Computed values

- 4H-CSi, Fe-for-C substitution, iron shifted off the quasicubic carbon position in the 4H phase, relaxed geometry, net charge +2, 2 unpaired electrons: HSE06 (partly with r²SCAN force constants) + T-matrix (remark: not checked against measurements; the defect's scattering is probably a little low; a charged defect's resonance can depend on the cell's size; leaves out scattering by the defect's spin or reorientation; from a small supercell, whose images affect the defect strongly) ν_res, lowest resonant scattering frequency of phonons, sharp or broad, from phase shifts 3.7 THz
- α-Al2O3 in R-3c, Re on Al's site, charge +1, 3 unpaired electrons: HSE06 (partly with r²SCAN force constants) + T-matrix (remark: not checked against measurements; the defect's scattering is probably a little low; a charged defect's resonance can depend on the cell's size; leaves out scattering by the defect's spin or reorientation) ν_res, lowest resonant scattering frequency of phonons, sharp or broad, from phase shifts 4.3 THz
- C in Fd-3m, Al interstitial, q = -1: PBEsol (partly with r²SCAN force constants) + T-matrix (remark: not checked against measurements; from a small supercell, whose images affect the defect strongly) ν_res, lowest resonant scattering frequency of phonons, sharp or broad, from phase shifts 9.8 THz
- wurtzite AlN in P6_3mc, Bi-for-Al substitution, uncharged: r²SCAN + T-matrix (remark: not checked against measurements) ν_res, lowest resonant scattering frequency of phonons, sharp or broad, from phase shifts 2.4 THz
- zinc-blende AlP, W-for-Al substitution, q = +1, spin state 2S = 2: HSE06 (partly with r²SCAN force constants) + T-matrix (remark: not checked against measurements; the defect's scattering is probably a little low; a charged defect's resonance can depend on the cell's size; leaves out scattering by the defect's spin or reorientation) ν_res, lowest resonant scattering frequency of phonons, sharp or broad, from phase shifts 2.3 THz
- GaInO4Zn in R3m, Si-for-Zn substitution, ordered approximant, net defect charge +2 e: r²SCAN + T-matrix (remark: not checked against measurements; the defect's scattering is probably a little low; a charged defect's resonance can depend on the cell's size; the real, disordered material conducts heat much less well) ν_res, lowest resonant scattering frequency of phonons, sharp or broad, from phase shifts 2.2 THz
- zinc-blende BN, Si-for-N substitution, q = +2, spin state 2S = 3: r²SCAN + T-matrix (remark: not checked against measurements; the defect's scattering is probably a little low; a charged defect's resonance can depend on the cell's size; leaves out scattering by the defect's spin or reorientation) ν_res, lowest resonant scattering frequency of phonons, sharp or broad, from phase shifts 9.8 THz
- rutile GeO2, H interstitial, q = +1: HSE06 (partly with r²SCAN force constants) + T-matrix (remark: not checked against measurements; the defect's scattering is probably a little low; a charged defect's resonance can depend on the cell's size) ν_res, lowest resonant scattering frequency of phonons, sharp or broad, from phase shifts 9.5 THz